Simulation summary

* tetragonal Cu3NbTi4 (P4/mmm): MS1 magnetic moment 0.34 μB per atom
* orthorhombic Co2V (Immm): DFT-LDA magnetic moment 0.32 μB per atom
* monoclinic PtFe3 (P2/m): DFT (r2SCAN) magnetic moment 2.26 μB per atom; vs experimental value: PtFe3 (Cu3Au (L1_2) type, ordered, Pm-3m): saturation moment per atom = 2.2 μB (extrapolated to 0 K, magnetization)
* tetragonal In8PdCe2 (P4/mmm), -1.5% uniaxial strain along [100]: DFT (r2SCAN) magnetic moment 0.19 μB per atom
* Ti9Mn3CN2 (P-3m1): DFT (r2SCAN) magnetic moment 0.54 μB per atom
* tetragonal Co2CrGe (P4/mmm), at 6 GPa: WC (remark: doubtful: the smearing may have much effect on the result) magnetic moment 0.99 μB per atom
* tetragonal Ni15CoFe4 (P4/mmm), -3% uniaxial strain along [110], other dimensions held: HISS magnetic moment 1.38 μB per atom
* orthorhombic VZrHf2N4 (Pmmm), at 9 GPa: DFT (PBEsol) (remark: doubtful: the cells may be in different spin or electronic states, so their differences needn't come from the stated change) magnetic moment 0.10 μB per atom